Computed values

a HfZn2 contact to Si(001) was studied in r²SCAN with HSE06 band edges (remark: this method failed its lab check), where its electron barrier equals 0.25 eV and its hole barrier equals 0.87 eV.

Within r²SCAN+rVV10, Au(001) on a Si-terminated W5Si3-structured W5Si3(110) substrate is found to have a work of separation of 2.55 J/m², a work of adhesion (at most twice the metal's surface energy) of 2.55 J/m² and a spacing of 1.68 Å.

Within r²SCAN+rVV10, Al(111) on Cu2ZnGeS4(103) (remark: this method failed a lab check: work of separation) is found to have a work of separation of 1.04 J/m².

Within r²SCAN+rVV10, TaB2(0001) on Pd7Se4(110) is found to have a work of separation of 3.88 J/m², a shortest distance across of 2.52 Å and a contact potential of -0.41 eV.

Within r2SCAN meta-GGA, VSi2 on ZnO(0001) is found to have an interface energy of 0.15 J/m².

Within r²SCAN+rVV10, SnSe monolayer on an As(0001) electrode is found to have a unrelaxed work of separation of 0.364 J/m², a spacing of 3.123 Å, a work function of the contact of 4.533 eV and a change of vacuum level on adding the sheet of -0.106 eV.

P42/mnm IrO2(100) on P63/mcm Hf5Ge3(10-10) was studied in r²SCAN+rVV10, where its work of separation equals 5.81 J/m², its shortest distance across equals 2.03 Å and its contact potential equals 2.49 eV.

an a-B0.7Hf0.3O1.65/4H-SiC gate stack was studied in r2SCAN meta-GGA (remark: a learned potential made the glass), where its insulator density equals 4.032 g/cm³ and its insulator's optical permittivity equals 2.615.